DFT results

Compound, Space group, Case, Method, Result
Pd2Se3, R-3c, -, r²SCAN, cell parameter a 6.478 Å; cell length c 16.87 Å
tetragonal La2Au3CuAl4, P-4m2, -, r²SCAN, cell parameter a 4.419 Å; cell length c 10.41 Å; mass density 8.495 g/cc; average nearest-neighbor distance 2.727 Å; average distance from Cu to its 4 nearest neighbors 2.552 Å
orthorhombic Cs2Pt3S4, Fmmm, "Cl substituting for S, 1 out of 16", r²SCAN, cell parameter a 6.436 Å; b 10.98 Å; cell length c 14.16 Å; average bond length at the dopant site (3 nearest neighbors) 2.888 Å; relative change in mean atomic volume 1.256 %
trigonal Sn2Ge3C, P3m1, -, r²SCAN, cell parameter a 3.967 Å; cell length c 9.890 Å